Compound & Space group & Case & Method & Remark & Result & measured \\
\hline
1T-TiS2 & P-3m1 & Na substituting for Ti, 1 in 9 & r2SCAN+rVV10 & - & calculated widest DOS gap near the Fermi level E$_{F}$ 0.363 eV; calculated energy separation between the highest filled and lowest empty states 0.000 eV & undoped TiS2 (C6, P-3m1): optical gap 0.7 eV (298 K, Ti1+xS2, x near 0) \\
hexagonal GeSb$_{4}$Te$_{7}$ & - & Sc$_{\mathrm{Sb}}$ center (site 1 of 2), 1/12 substitution & r2SCAN+rVV10 & doubtful & energy of substitution -3.10 eV & - \\
TaPtTe$_{5}$ & Cmcm, orthorhombic & neutral Te$_{\mathrm{Pt}}$ center, 42 atoms per supercell, pure elements as reference & PET-OMat-S (machine-learned potential) & doubtful: it includes the strain energy of another functional's geometry & formation energy E$_{f}$ 1.86 eV & - \\
NbRu$_{5}$Al$_{4}$ & P4/mmm, tetragonal & (110) surface plane, 4.3 Å thin film & HSEsol+SOC & doubtful: it includes the strain energy of another functional's geometry & surface formation energy 2.85 J m⁻² & - \\
Hf8Ni4AsP3 & Cm & - & hybrid DFT (HSE06) & - & density of states within about 0.4 eV of the Fermi energy 0.418 states/eV per atom; mixing energy relative to Hf$_{2}$NiP and Hf$_{2}$NiAs in the P21/m structure 2.287 meV atom⁻¹ & - \\
InSb$_{3}$S$_{2}$Te$_{4}$ & P1, triclinic & - & vdW-DF & - & conduction-band effective mass 0.28 mₑ & - \\
Sn2Ge4Te7 & R-3m & In substituting for Ge (site 2 of 2), 1 in 16 & DFT (LDA) & doubtful: it includes the strain energy of another functional's geometry & energy of substitution -0.57 eV & - \\
LaSc$_{5}$Zn$_{4}$ & P4/mmm, tetragonal & (101) surface plane, 6.5 Å thin film & DFT (PBEsol) & - & calculated band gap E$_{g}$ 0.00 eV & - \\
HgZn$_{3}$SSe$_{3}$ & Cm, monoclinic & (010) surface plane, 6.0 Å thin film & DFT (r2SCAN) & - & surface formation energy 0.39 J m⁻² & - \\
tetragonal rutile VO$_{2}$ & - & Ru$_{\mathrm{V}}$ center, 25% Ru doping & WC & - & density of states within about 0.4 eV of the Fermi energy 0.575 states/eV per atom; spin polarisation of the electronic states near the Fermi level 41.65 %; net spin magnetic moment per cell 0.995 μ_B; largest on-site spin moment 0.586 μ_B & - \\
K$_{2}$BeO$_{2}$ & P2$_{1}$/c, monoclinic & (010) surface plane, 5.7 Å thin film & HSEsol & - & valence band maximum below the vacuum level 3.48 eV & - \\
KRbAl$_{2}$As$_{2}$O & P-1, triclinic & - & mBEEF & doubtful & hole effective mass (harmonic mean over directions) 0.510 mₑ & - \\